Computed values

MgCd3S3Se (space group P3m1, No. 156) ((0001) biaxial strain, ε = +2.4%) was studied in PBEsol, where its lowest ω_opt(Γ) (< 0 if imaginary) equals 33.06 1/cm.
V2Sn (space group I4/mmm, No. 139) (+2% biaxial strain parallel to (100), zero out-of-plane strain) was studied in HSE06, where its lowest ω_opt(Γ) (< 0 if imaginary) equals 162.8 1/cm.
MoIrGe (space group F-43m, No. 216) was studied in HSE06, where its lowest ω_opt(Γ) (< 0 if imaginary) equals 206.5 1/cm.
Within r²SCAN, Hf6PtAl2 (space group P-62m, No. 189) ((11-20) biaxial strain, ε = -1%) is found to have a lowest ω_opt(Γ) (< 0 if imaginary) of 84.22 1/cm.
Ga4Al3P3Sb4 (space group R3m, No. 160) was studied in PBEsol, where its lowest ω_opt(Γ) (< 0 if imaginary) equals 30.31 1/cm.
Within PBEsol, CaIr2SiGe (space group I4mm) is found to have a lowest ω_opt(Γ) (< 0 if imaginary) of 124.2 1/cm, a phonon-limited in-plane resistivity ρab at room temperature of 16.66 μΩ cm, a c-axis resistivity due to electron-phonon scattering at room temperature of 10.10 μΩ cm, a total EPC strength λ of 0.223 and an electron MFP at room temperature of 13.46 nm.
Within optB88-vdW, IrRh (space group P-6m2, No. 187) is found to have a lowest ω_opt(Γ) (< 0 if imaginary) of 136.7 1/cm.
Within PBEsol, CsGeSe3 (space group P-1) (on the lattice of CsSnSe3) is found to have a lowest ω_opt(Γ) (< 0 if imaginary) of 35.26 1/cm.
Within r2SCAN+D3(BJ), SrBi2O4 (space group C2/m) (+1.5% biaxial strain in the (100) plane) is found to have a lowest ω_opt(Γ) (< 0 if imaginary) of 34.42 1/cm.
Within PET-MAD-S 1.6 (machine-learned potential), Ag2CuPSe4 (space group I-4, No. 82) is found to have a lowest ω_opt(Γ) (< 0 if imaginary) of 14.76 1/cm.
GaAl2N3 (space group P6_3mc, No. 186) ((0001) biaxial strain, ε = -0.5%) was studied in r²SCAN, where its lowest ω_opt(Γ) (< 0 if imaginary) equals 81.28 1/cm, its direction-averaged lattice contribution to the thermal conductivity at room temperature equals 169.9 W/(m K), its 300 K lattice thermal conductivity (LTC) transverse to the c axis equals 204.0 W/(m K), its c-axis lattice thermal conductivity at room temperature equals 101.6 W/(m K) and its orientation-averaged phonon thermal conductivity at room temperature for isotopically pure material equals 178.9 W/(m K).
SrPt2Cu3 (space group P6/mmm) was studied in PBEsol, where its lowest ω_opt(Γ) (< 0 if imaginary) equals 70.29 1/cm, its phonon-limited in-plane resistivity ρab at room temperature equals 14.50 μΩ cm, its c-axis resistivity due to electron-phonon scattering at room temperature equals 8.664 μΩ cm, its total EPC strength λ equals 0.255 and its electron MFP at room temperature equals 12.09 nm.
Within PBEsol, Ni4ZnCuAl2 (space group Cmmm, No. 65) is found to have a lowest ω_opt(Γ) (< 0 if imaginary) of 88.31 1/cm.
Within HSE06, La3In2Ga (space group P-3m1) (+1.5% uniaxial strain along [11-20]) is found to have a lowest ω_opt(Γ) (< 0 if imaginary) of 61.82 1/cm.
Within HSE06, Ag3VTe4 (space group P-43m) (-2% biaxial strain in the (110) plane) is found to have a lowest ω_opt(Γ) (< 0 if imaginary) of 32.06 1/cm.
Al5As2Bi3 (space group R3m, No. 160) was studied in PBEsol, where its lowest ω_opt(Γ) (< 0 if imaginary) equals 26.70 1/cm.